Calculated properties

## trigonal Pb₅S₅SeSn (P3m1, #156), +1.2% biaxial strain in the (0001) plane
AM05 results
volume: 26.2 A^3/atom

## tetragonal Al₂MgSe₄ (P-42m, #111)
DFT-LDA results
volume: 24.3 A^3/atom

## rhombohedral BaHfLa₂O₆ (R3, #146)
MACE-MPA-0 (machine-learned potential) results
volume: 17.3 A^3/atom

## tetragonal GaMoNbSc (P4mm, #99)
r2SCAN+rVV10 results
volume: 17.5 A^3/atom

## monoclinic B₂MgS₂Se₂ (Cm, #8)
DFT-LDA results
volume: 17.7 A^3/atom

## orthorhombic CNTi₂ (Pmma, #51)
r2SCAN meta-GGA results
volume: 9.8 A^3/atom

## tetragonal Al₂InP₂Sb (I-4m2, #119), at 2 GPa
GGA-PBEsol results
volume: 24.1 A^3/atom

## orthorhombic K₂Mg₃Na₂P₄Zn (Fmm2, #42)
GGA-PBEsol results
volume: 22.3 A^3/atom

## tetragonal Cd₂Se₃Zn (I-4m2, #119), at 1.5 GPa
vdW-DF3-opt1 results
volume: 25.3 A^3/atom

## MgAlGaO4 (Cmc21)
PBE0-1/3 results
volume: 8.8 A^3/atom

## tetragonal BaC₂Fe₂ (I4/mmm, #139), -3% biaxial strain in the (001) plane
MACE-MPA-0 (machine-learned potential) results
volume: 13.7 A^3/atom

## Al2AsBi (C222)
optB88-vdW results
volume: 27.7 A^3/atom

## rhombohedral ordered SrS₀.₅Se₀.₅ (R3m, #160)
WC results
volume: 28.6 A^3/atom

## trigonal CdI₆Sr₂ (P-31m, #162), at 1.5 GPa
PET-OMat-S+D3(BJ) (machine-learned potential) results
volume: 38.4 A^3/atom

## In2Se2BrI (Cm)
r2SCAN+D4 results
volume: 33.4 A^3/atom

## BaSr2CdTe4 (P2/m)
GGA-PBEsol results
volume: 35.6 A^3/atom